formula	symmetry	case	theory	remark	result
amorphous InGaZnO_x (In/Ga/Zn molar ratio 2/3/1)	-	O atom (neighbours Ga at 1.84 Å (which has 4 O), Ga at 1.85 Å (4 O), In at 2.25 Å (6 O); 2.57 Å from the defect) at interstitial H (charge -1; as H on metal; nearest metals Ga at 1.5 Å, Ga at 2.4 Å, Ga at 2.8 Å, Ga at 3.1 Å and Ga at 3.3 Å)	LAK ΔSCF on r2SCAN geometries	not checked against measurements; a learned potential made the glass; usually not the lowest form at this charge; includes a lasting rearrangement of the glass; without the cell's charged background, about 0.2 eV higher per unit of positive charge	O 1s chemical shift in binding energy, referenced to the average of all O sites in the defect-free film -0.20 eV
α-cristobalite SiO2(101) surface with 4.9 OCH3 groups per nm²	-	O atom (in CO; bonded to C) of reacted CO (turned into C2H3O (with CH3 from the slab, on O)), adsorption density 0.61 nm⁻²	r2SCAN ΔSCF on r2SCAN+rVV10 geometries	not checked against measurements; other products may be lower	ΔBE(O 1s) vs. O bonded to C in CO(g) -6.07 eV; initial-state term of ΔEB(O 1s) relative to O attached to C in CO gas -3.66 eV; electronic relaxation part of the oxygen 1s XPS shift, referenced to O attached to C in CO vapour -2.41 eV
amorphous SiO2 on an amorphous InGaZnO4 substrate (structural model 2)	-	O atom (bonded to 1 H at 0.97 Å, 1 Ga at 1.99 Å, 1 Zn at 2.17 Å and 1 In at 2.20 Å; bonded to the added H; 3.2 Å into the amorphous InGaZnO4 from the interface) at Cu on Ga's site with added H (charge 0; spin moment 1 μB; 3.6 Å into the amorphous InGaZnO4 from the interface) in a stack	HSE06 ΔSCF	atoms' shifts narrowly missed their lab check; one small model of the interface; the mean of any spin-split line; a lower structure may be missing	XPS binding-energy shift of O 1s from the same atom's defect-free value 2.20 eV
amorphous Ga-Zn-O with Ga:Zn = 2:1	-	O atom (neighbours Ga at 1.82 Å (which has 4 O), Ga at 1.83 Å (4 O), Zn at 2.03 Å (4 O)), sample 3, generated by quenching, no defect introduced	LAK ΔSCF on r2SCAN geometries	not checked against measurements; a learned potential made the glass	O 1s chemical shift in binding energy, referenced to the average of all O sites in the defect-free film 0.05 eV
monoclinic hafnium(IV) oxide	-	beryllium-on-hafnium substitution (Be(Hf)), charge 0, atom: O with 1 O at 1.49 Å and 1 Hf at 2.13 Å, 1.9 Å from the defect	PBEsol ΔSCF on r2SCAN geometries	such values missed their lab check; metastable, as the same atoms form a lower defect	O 1s XPS chemical shift vs. the equivalent site in the defect-free crystal 1.45 eV; O 1s binding energy minus its site-averaged value in the defect-free lattice 1.21 eV
Ga2O3 in the amorphous phase	-	O atom (of a hydroxyl; neighbours Ga at 1.87 Å (which has 4 O), Ga at 1.98 Å (5 O); H at 0.983 Å; 0.98 Å from the defect) at interstitial H (charge +1; as a hydroxyl; nearest metals Ga at 2.4 Å, Ga at 2.5 Å, Ga at 2.8 Å, Ga at 3.0 Å and Ga at 3.1 Å)	LAK ΔSCF on r2SCAN geometries	a learned potential made the glass; includes a lasting rearrangement of the glass; without the cell's charged background, about 0.2 eV higher per unit of positive charge	O 1s chemical shift in binding energy, referenced to the average of all O sites in the defect-free film 1.25 eV
amorphous ZrO2 on amorphous Al2O3	-	O atom (bonded to 1 H at 0.97 Å and 3 Zr at 2.18 to 2.31 Å; bonded to the added H; 4.0 Å into the amorphous ZrO2 from the interface) at interstitial H (charge +1; 4.1 Å into the amorphous ZrO2 from the interface) in a stack	HSE06 ΔSCF	atoms' shifts narrowly missed their lab check; one small model of the interface	O 1s CLS vs. mean BE inside defect-free a-ZrO2 2.14 eV
a-Al2O3/a-SiO2 stack	-	O atom (bonded to 3 Al at 1.81 to 1.95 Å; 2.0 Å from the defect's centre; 3.0 Å into the amorphous Al2O3 from the interface) at an O vacancy (charge +2; 3.7 Å into the amorphous Al2O3 from the interface) in a stack	PBEsol ΔSCF on HSE06 geometries	atoms' shifts narrowly missed their lab check; one small model of the interface; includes a wider rearrangement of the stack	XPS binding-energy shift of O 1s from the same atom's defect-free value 1.32 eV; contribution of initial-state effects to the oxygen 1s XPS shift compared with the same atom without the defect 1.49 eV; core-hole screening contribution to the O 1s shift with respect to the same atom in the absence of the defect -0.17 eV
tetragonal hafnium(IV) silicate	I4_1/amd	phosphorus-hydrogen pair (P(Si)–H(i)), charge 0, atom: O with 1 P at 1.63 Å and 2 Hf at 2.12 to 2.17 Å, 1.6 Å from the defect	HSE06 ΔSCF on r2SCAN geometries	such values missed their lab check	ΔBE(O 1s) vs. defect-free bulk 0.13 eV
β-phase Ga2O3(-201) with an amorphous Al2O3 overlayer	-	O atom (bonded to 3 Al at 1.76 to 2.04 Å; 1.7 Å from the defect's centre; 3.5 Å into the amorphous Al2O3 from the interface) at an O vacancy (charge +2; 1.9 Å into the amorphous Al2O3 from the interface) in a stack	PBEsol ΔSCF on HSE06 geometries	atoms' shifts narrowly missed their lab check; one small model of the interface; the glass has partly ordered; includes this model's interface dipole	ΔEB(O 1s) relative to the mean line in defect-free β-Ga2O3 0.97 eV; initial-state part of the O 1s shift (relative to the mean line inside the β-Ga2O3 without the defect) 0.15 eV; final-state (screening) part of the O 1s shift (relative to the mean line inside the β-Ga2O3 without the defect) 0.82 eV